Simulation summary

Crystal  Method  Remark  Dielectric layer mass density [g/cm^3]  ε∞ of the gate dielectric
a-Ti₀.₇Zr₀.₃O₂ on top of 4H-SiC  r2SCAN meta-GGA  a learned potential made the glass  3.788  4.519
a-Ba₀.₇Al₀.₃O₁.₁₅ on top of 4H-SiC  r2SCAN meta-GGA  a learned potential made the glass  4.725  3.229
amorphous Al0.9Ba0.1O1.05N0.26 on 4H-SiC  r2SCAN meta-GGA  a learned potential made the glass  3.263  3.023
a-Ti₀.₇Mg₀.₃O₁.₇ on top of Ge  r2SCAN meta-GGA  a learned potential made the glass; this method failed its lab check  3.322  4.204
amorphous AlScO3 on GaAs  r2SCAN meta-GGA  a learned potential made the glass; this method failed its lab check  3.316  3.418
a-Ti₀.₈B₀.₂O₁.₆₃N₀.₁₈ on top of SiGe  r2SCAN meta-GGA  a learned potential made the glass; this method failed its lab check  2.950  4.267
a-Sr₀.₉Hf₀.₁O₁.₁ on top of 1L-WS₂  r2SCAN meta-GGA  a learned potential made the glass; this method failed its lab check  4.689  3.300
a-Ti₀.₇Mg₀.₃O₁.₇ on top of In₂AsP  r2SCAN meta-GGA  a learned potential made the glass; this method failed its lab check  3.322  4.204
amorphous Ti0.8Y0.2O1.9 on monolayer MoS2  r2SCAN meta-GGA  a learned potential made the glass; this method failed its lab check  3.843  4.634
a-ScO₀.₉₁N₀.₃₉ on top of Ge  r2SCAN meta-GGA  a learned potential made the glass; this method failed its lab check  3.646  5.119
amorphous Sc1O1.09N0.27 on 3C-SiC  r2SCAN meta-GGA  a learned potential made the glass; this method failed its lab check  3.675  4.837
a-Al₀.₇Sm₀.₃O₁.₅ on top of GaN  r2SCAN meta-GGA  a learned potential made the glass  4.582  3.102